Be_i in amorphous W39Si23N38, inserted into the largest voids, then relaxed, average over sites | PBEsol on r2SCAN geometries (remark: the same calculation in r2SCAN missed its lab check; a learned potential made the glass; the glass settled further at some sites; single hops understate the barrier to diffusion) | smallest single-jump activation barrier 1.07 eV | solution energy at the transition state of the lowest-barrier hop (bulk Be reference) 0.17 eV
Sb_i in amorphous ZrB2, inserted into the largest voids, then relaxed, average over sites | RPBE on r2SCAN geometries (remark: the same calculation in r2SCAN missed its lab check; a learned potential made the glass; some hops end in hardly any well; single hops understate the barrier to diffusion) | smallest single-jump activation barrier 2.55 eV | solution energy at the transition state of the lowest-barrier hop (bulk Sb reference) 4.72 eV
In_i in amorphous Zr41Si11N48, inserted into the largest voids, then relaxed, average over sites | r²SCAN (remark: this method missed its lab check; a learned potential made the glass; the glass settled further at some sites; other atoms move most in some hops; single hops understate the barrier to diffusion) | smallest single-jump activation barrier 0.96 eV | solution energy at the transition state of the lowest-barrier hop (bulk In reference) 2.42 eV
Zn_i in amorphous Ti38B25N37, inserted into the largest voids, then relaxed, average over sites | RPBE on r2SCAN geometries (remark: the same calculation in r2SCAN missed its lab check; a learned potential made the glass; some hops end in hardly any well; single hops understate the barrier to diffusion) | smallest single-jump activation barrier 0.79 eV | solution energy at the transition state of the lowest-barrier hop (bulk Zn reference) 2.22 eV
Ag_i in amorphous Zr41Si11N48, inserted into the largest voids, then relaxed, average over sites | r²SCAN (remark: this method missed its lab check; a learned potential made the glass; single hops understate the barrier to diffusion) | smallest single-jump activation barrier 0.93 eV | solution energy at the transition state of the lowest-barrier hop (bulk Ag reference) 2.11 eV
an extra Ga atom in amorphous Zr41Si11N48, relaxed from the largest voids, mean over sites | r²SCAN (remark: this method missed its lab check; a learned potential made the glass; the glass settled further at some sites; some hops end in hardly any well; single hops understate the barrier to diffusion) | smallest single-jump activation barrier 1.22 eV | solution energy at the transition state of the lowest-barrier hop (bulk Ga reference) 1.85 eV
Ge_i in amorphous Ti42Si8N50, inserted into the largest voids, then relaxed, average over sites | r²SCAN (remark: this method missed its lab check; a learned potential made the glass; the glass settled further at some sites; other atoms move most in some hops; single hops understate the barrier to diffusion) | smallest single-jump activation barrier 1.81 eV
Sb_i in amorphous Ti38B25N37, inserted into the largest voids, then relaxed, average over sites | r²SCAN (remark: this method missed its lab check; a learned potential made the glass; some hops don't start from their lowest state; single hops understate the barrier to diffusion) | smallest single-jump activation barrier 1.65 eV | solution energy at the transition state of the lowest-barrier hop (bulk Sb reference) 3.99 eV
Sb_i in amorphous Ru37Ta37N26, inserted into the largest voids, then relaxed, average over sites | r²SCAN (remark: this method missed its lab check; a learned potential made the glass; single hops understate the barrier to diffusion) | smallest single-jump activation barrier 2.98 eV | solution energy at the transition state of the lowest-barrier hop (bulk Sb reference) 3.92 eV
P_i in amorphous Cu50Ta50, inserted into the largest voids, then relaxed, average over sites | PBEsol on r2SCAN geometries (remark: the same calculation in r2SCAN missed its lab check; a learned potential made the glass; some hops end in hardly any well; other atoms move most in some hops; single hops understate the barrier to diffusion) | smallest single-jump activation barrier 0.82 eV
Na_i in amorphous Ta4N, inserted into the largest voids, then relaxed, average over sites | PBEsol on r2SCAN geometries (remark: the same calculation in r2SCAN missed its lab check; a learned potential made the glass; single hops understate the barrier to diffusion) | smallest single-jump activation barrier 2.00 eV | solution energy at the transition state of the lowest-barrier hop (bulk Na reference) 4.54 eV
an extra Zn atom in amorphous TiSi, relaxed from the largest voids, mean over sites | r²SCAN (remark: this method missed its lab check; a learned potential made the glass; single hops understate the barrier to diffusion) | smallest single-jump activation barrier 0.96 eV | solution energy at the transition state of the lowest-barrier hop (bulk Zn reference) 1.51 eV
Si_i in amorphous Ru46W28N26, inserted into the largest voids, then relaxed, average over sites | PBEsol on r2SCAN geometries (remark: the same calculation in r2SCAN missed its lab check; a learned potential made the glass; the glass settled further at some sites; single hops understate the barrier to diffusion) | smallest single-jump activation barrier 1.40 eV | solution energy at the transition state of the lowest-barrier hop (bulk Si reference) 0.66 eV
Nb_i in amorphous Ta50N32O18, inserted into the largest voids, then relaxed, average over sites | PBEsol on r2SCAN geometries (remark: the same calculation in r2SCAN missed its lab check; a learned potential made the glass; the glass settled further at some sites; single hops understate the barrier to diffusion) | smallest single-jump activation barrier 0.96 eV | solution energy at the transition state of the lowest-barrier hop (bulk Nb reference) 1.07 eV
an extra Ge atom in amorphous Ru72B28, relaxed from the largest voids, mean over sites | RPBE on r2SCAN geometries (remark: the same calculation in r2SCAN missed its lab check; a learned potential made the glass; some hops end in hardly any well; single hops understate the barrier to diffusion) | smallest single-jump activation barrier 1.69 eV
Au_i in amorphous Mo2C, inserted into the largest voids, then relaxed, average over sites | RPBE on r2SCAN geometries (remark: the same calculation in r2SCAN missed its lab check; a learned potential made the glass; a lower path may be missing; other atoms move most in some hops; some hops don't start from their lowest state; single hops understate the barrier to diffusion) | smallest single-jump activation barrier 1.20 eV | solution energy at the transition state of the lowest-barrier hop (bulk Au reference) 3.52 eV